First-principles data

With r²SCAN, we obtain for the (113) facet of Sc2MgZn3 in P4/mmm, no. 123 a specific surface energy of 1.3 J m⁻².
Calculations on the (11-20) facet of LuCuS2 in P3m1, no. 156 with r²SCAN yield a specific surface energy of 0.8 J m⁻².
With r²SCAN, we obtain for the (11-22) surface of Zr5Si3B in P63/mcm a specific surface energy of 2.0 J m⁻².
Calculations on the (211) facet of Cu3As in Pm-3m, no. 221 with r²SCAN yield a specific surface energy of 0.9 J m⁻².
With r²SCAN, we obtain for the (112) surface of CeAg2Si2 in I4/mmm a specific surface energy of 1.2 J m⁻².
Calculations on the (11-26) facet of Th3AsN3 in R-3, no. 148 with r²SCAN yield a specific surface energy of 1.0 J m⁻².
Calculations on the (0001) facet of Ra3ZnO4 in R-3c, no. 167 with r²SCAN (remark: may be polar) yield a specific surface energy of 0.7 J m⁻².
With r²SCAN, we obtain for the (20-1) facet of Cu2Ga2Te3S in C2, no. 5 a specific surface energy of 0.4 J m⁻².
With r2SCAN+rVV10, we obtain for the (131) surface of Rb5AsS4Br2 in Amm2 (remark: perhaps lowered by a distortion) a specific surface energy of 0.3 J m⁻².
Calculations on the (101) facet of Zn3In2Te6 in C2, no. 5 with r2SCAN+rVV10 yield a specific surface energy of 0.5 J m⁻².
Calculations on the (101) facet of Al4SiO8 in P-1, no. 2 with r2SCAN+rVV10 (remark: perhaps lowered by a distortion) yield a specific surface energy of 1.9 J m⁻².
Calculations on the (311) facet of GeS2 in Fd-3m, no. 227 with r²SCAN yield a specific surface energy of 0.2 J m⁻².
Calculations on the (102) facet of Ga4SnSb2Se in I-42m, no. 121 with r2SCAN+rVV10 yield a specific surface energy of 0.7 J m⁻².
With r²SCAN, we obtain for the (01-18) facet of Y4NiS3 in R-3m, no. 166 a specific surface energy of 0.8 J m⁻².
Calculations on the (041) facet of La2Pt4Ga3 in Cmce, no. 64 with r²SCAN yield a specific surface energy of 1.1 J m⁻².
With r²SCAN, we obtain for the (100) facet of Ba4Ta25O40 in P2/m, no. 10 a specific surface energy of 1.1 J m⁻².